DFT results

We ran DD-PBE0 on HSE06 geometries on a Co substitutional on Y in cubic Y2O3 (charge -2, spin 1, on the Y site with 6 O at a mean 2.28 Å, about C1 symmetry, nucleus: Co with 3 O at 2.01 to 2.09 Å, part of the defect and with the most spin) and found that its net spin within the atom's Voronoi cell is 2.137 electrons.
We ran r²SCAN+rVV10 on AlInSSe2 in a single α-In2Se3-type layer with bottom-up stacking Se, Al, S, In, Se (the polar form is the one with its fourfold metal below, uniform polarization reversal at fixed lattice, starting with the fourfold metal below and sixfold above, s is the path length over all atoms) (remark: not checked against measurements) and found that its relative energy ΔE at path coordinate s = 0.33 Å is 11.1 meV per 5-atom cell, its relative energy ΔE at path coordinate s = 0.66 Å is 40.0 meV per 5-atom cell, its relative energy ΔE at path coordinate s = 0.99 Å is 82.2 meV per 5-atom cell, its relative energy ΔE at path coordinate s = 1.33 Å is 135.0 meV per 5-atom cell, its relative energy ΔE at path coordinate s = 1.75 Å is 216.2 meV per 5-atom cell and its relative energy ΔE at path coordinate s = 2.1 Å is 287.7 meV per 5-atom cell.
We ran HSE06 on a Hf substitutional on Al neighboring a La substitutional on Al in α-Al2O3 (R-3c) (charge +2, spin 1/2, about C1 symmetry, nucleus: O with 3 Al at 1.87 to 1.94 Å, 1 O at 2.08 Å and 1 La at 2.21 Å, 2.08 Å from the atom with the most spin) and found that its ¹⁷O A-tensor eigenvalue of smallest magnitude is -13.6 MHz, its ¹⁷O A-tensor eigenvalue of intermediate magnitude is -14.1 MHz, its principal component of A(¹⁷O) with the largest absolute value is -203 MHz and its core-polarization contribution to the ¹⁷O isotropic hyperfine coupling constant is 52.7 MHz.
We ran rev-vdW-DF2 on the band of the rock of CH3 bonded to Si (the highest in wavenumber of 3 such; 3 modes per cell) at the reacting site after the step N-H* + SiMe3(NMe2) → N-SiMe3* + HNMe2 on β-Si3N4(10-10) surface terminated with 4.5 NH2 and 4.5 NH per nm² (1.3 nm² cell) (remark: such values missed their lab check in r2SCAN+rVV10; the product may have lower forms) and found that its intensity-weighted band center in the harmonic approximation is 837 cm-1.
When a Ga atom (in C4H12GaN2; bonded to 2 N, and to 2 O of the surface) of the adsorbed product of the step O-H* + Ga(NMe2)3 → O-Ga(NMe2)2* + HNMe2 on hydroxylated wurtzite ZnO(0001), with 5.6 bridging OH per nm² (coverage 0.92 per nm²) is calculated with r²SCAN ΔSCF on r²SCAN+rVV10 geometries (remark: not checked against measurements; the slab has an unscreened polarization field; the product may have lower forms), the core-level Ga 2p3/2 binding-energy shift (relative to Ga bonded to 3 N in gaseous Ga(NMe2)3) is -2.99 eV, the initial-state part of the Ga 2p3/2 shift (relative to Ga bonded to 3 N in gaseous Ga(NMe2)3) is -2.20 eV and the final-state (screening) part of the Ga 2p3/2 shift (relative to Ga bonded to 3 N in gaseous Ga(NMe2)3) is -0.79 eV.
We ran rev-vdW-DF2 on the reaction Hf(Cp)* → Hf* + (Cp)* on Si-terminated HfSi(210) (axes b < c < a) (remark: this method puts whole depositions too far uphill) and found that its reaction energy for separately adsorbed reactants and products is 1.49 eV.
When Tc on Mg's site in MgO (Fm-3m) (charge +1, spin 1, about D4h symmetry, nucleus: O with 6 Mg at 2.07 to 2.12 Å, 4.69 Å from the atom with the most spin, mean of 16 alike) is calculated with HSE06, the isotropic hyperfine parameter a for ¹⁷O is -0.22 MHz, the A_dip(¹⁷O) (A∥ = A_iso + 2A_dip) is -0.15 MHz, the quadrupolar coupling constant χ of oxygen-17 is -0.10 MHz and the net spin within the atom's Voronoi cell is 0.001 electrons.
When interstitial Au in ZrSiO4 (I41/amd) (with the pure elements as reservoirs) is calculated with r²SCAN with HSE06 band edges (remark: a lower state may be missing; not checked against measurements), the formation energy (EF = Eg/2) is 6.45 eV and the stable charge state q at midgap EF is 1 e.
When the reaction O-Fe(iPr-amd)* + H2 → O-FeH* + HiPr-amd (co-reactant's ligand exchange; following O-H* + Fe(iPr-amd)2 → O-Fe(iPr-amd)* + HiPr-amd; the grafted Fe is bonded to one O and one OH of the surface; iPr-amd = N,N'-diisopropylacetamidinato) on low-cristobalite SiO2(101) with 4.9 single silanol groups per square nanometre (1.63 nm² cell) is calculated with ωB97M-V//r²SCAN+rVV10 (remark: not checked against measurements), the ΔE_ads before reaction (negative if bound) is -0.09 eV, the reaction energy ΔE, separated reactants → separated products is 1.41 eV, the energy of reaction from isolated reactants to adsorbed products, before any product desorbs is -0.28 eV and the product desorption energy is 1.69 eV.
We ran LAK on r²SCAN geometries on an O atom (bonded to 1 In, 1 Ga and 2 Zn; 3.92 Å from the defect) at interstitial H (charge +1; as a hydroxyl; nearest metals Zn at 2.3 Å, Zn at 2.4 Å, Zn at 2.5 Å, Zn at 2.6 Å and In at 2.8 Å) in amorphous In-Ga-Zn oxide (In:Ga:Zn = 1:3:6) (remark: such values missed their lab check; a learned potential made the glass; includes a lasting rearrangement of the glass) and found that its ¹⁷O NMR quadrupolar coupling parameter C_Q is -2.27 MHz.
When the gas-phase abstraction Ti(N(CH3)2)2Cl2 + Cl → Ti(CH3NCH2)(N(CH3)2)Cl2 + HCl is calculated with ωB97X-D3(BJ), the charge on Ti in the first product from Hirshfeld population analysis is 0.38 e, the newly formed Cl–H bond distance in product 2 is 1.28 Å, the MBO of the newly formed Cl–H bond in product 2 is 0.99 and the q_Hirshfeld(Cl) in product 2 is -0.13 e.
When an O atom (bonded to 3 Ga; 3.04 Å from the defect) at interstitial H (charge -1; as a hydroxyl; nearest metals Zn at 2.5 Å, Ga at 2.5 Å, Ga at 2.5 Å, Ga at 2.6 Å and Ga at 2.8 Å) in gallium zinc oxide (amorphous, 5 Ga per 1 Zn) is calculated with HSE06 on r²SCAN geometries (remark: such values missed their lab check; a learned potential made the glass; metals trap two of the electrons; includes a lasting rearrangement of the glass), the ¹⁷O NMR quadrupolar coupling parameter C_Q is 4.95 MHz.
We ran PBEsol on the band of the Si-N stretch of NH2 bonded to Si (4 modes per cell) on Si(100)-(2×1) with coadsorbed NH2 and H (one pair per dimer, all NH2 along one edge of the dimer row) (1.2 nm² cell) and found that its intensity-weighted band center in the harmonic approximation is 801 cm-1.
We ran HSE06 on interstitial H near the interface of Al2O3 on cation-terminated In0.5Ga0.5As(001) (0.1 Å into the amorphous Al2O3 from interface 1, the upper cation-terminated (001) face of In0.5Ga0.5As against Al2O3, bonded to 1 O at charge +1, bonded to 1 O at charge -1) (remark: one site in one model; one charge is only metastable; the H stays a proton, with its electrons on the stack's own atoms; this method missed its lab check) and found that its +1/-1 CTL referenced to the VBM of amorphous Al2O3 is 3.36 eV, its thermodynamic transition level (+1/-1), energy below the conduction band minimum of amorphous Al2O3 is 2.08 eV, its ε(0/-1) − E_VBM, In0.5Ga0.5As is 0.82 eV, its E_CBM(In0.5Ga0.5As) − ε(0/-1) is -0.30 eV, its 0/-1 CTL referenced to the VBM of amorphous Al2O3 is 3.18 eV and its thermodynamic transition level (0/-1), energy below the conduction band minimum of amorphous Al2O3 is 2.26 eV.
We ran HSE06 on a Sr substitutional on Sc in ordered Sc0.125Al0.875N (Cm) (an ordered alloy, with the pure elements as reservoirs) (remark: a hybrid suits this metal reservoir poorly; not checked against measurements) and found that its formation energy (EF = Eg/2) is 5.39 eV, its stable charge state q at midgap EF is -1 e, its formation energy at the VBM for charge state 0 is 6.43 eV and its formation energy at the VBM for charge state -1 is 8.07 eV.
We ran r2SCAN on near-interface C_O plus H in an a-Al2O3/a-InGaZnO4 stack (6.9 Å into the amorphous InGaZnO4 from interface 1) (remark: one site in one model; includes a wider rearrangement of the stack; an unsure charge correction; the passivant doesn't stay bonded at the defect; its depth differs with its charge; not checked against measurements) and found that its DFT reaction energy of passivation against H2 molecules, EF at mid-gap in amorphous InGaZnO4 (negative values exothermic) is -1.64 eV.